substitutional Cu on the Co sublattice at the Σ9 (221)[1-10] symmetric tilt boundary of CaF2-type CoSi2, areal solute density 1/1.27 nm⁻² by PBEsol (remark: not checked against measurements) -> minimum segregation energy over all sites, relative to a substitutional site in bulk CoSi2 (negative if bound) -0.07 eV
Mn replacing Si at the coincidence-lattice interface between Si-terminated CoSi2(111) and Ta-terminated TaN(0001) in the WC structure, 1 solute per 0.86 nm², 7:12 surface unit cell match, twist angle 10.9°, TaN strain -2.2% and -2.2% by PBEsol (remark: not checked against measurements; an idealized interface, with no sites tried inside the TaN) -> minimum segregation energy over all sites, relative to a substitutional site in bulk CoSi2 (negative if bound) -0.06 eV
Ta_Si at the CoSi2(111)/β-Si3N4(0001) coincidence interface (Si-terminated CoSi2), 1 solute per 0.49 nm², 4:1 surface unit cell match, twist angle 0°, Si3N4 strain -1.2% and -1.2% by r2SCAN (remark: not checked against measurements; an idealized interface, with no sites tried inside the Si3N4; depends on the coverage, as the cell is narrow) -> minimum segregation energy over all sites, relative to a substitutional site in bulk CoSi2 (negative if bound) -0.20 eV
C replacing Si at the CoSi2(111)/Ta(110) coincidence interface (Si-terminated CoSi2, bcc Ta), one solute per 1.22 nm² of interface, lattice-matched at 5:8 surface cells with a 24.7° twist, mismatch strain of 0.5% and -1.5% taken up by Ta by RPBE (remark: not checked against measurements; an idealized interface, with no sites tried inside the Ta) -> minimum segregation energy over all sites, relative to a substitutional site in bulk CoSi2 (negative if bound) -1.82 eV
Ta substituting for Si at the coincidence interface of Si-terminated CoSi2(111) with two sheets of graphene, one solute atom per 1.10 nm², matched at 3:7 surface cells, rotated by 10.9°, graphene strained by 0.1% and 0.1% by r2SCAN+rVV10 (remark: not checked against measurements; an idealized interface, with no sites tried inside the graphene) -> minimum segregation energy over all sites, relative to a substitutional site in bulk CoSi2 (negative if bound) -0.29 eV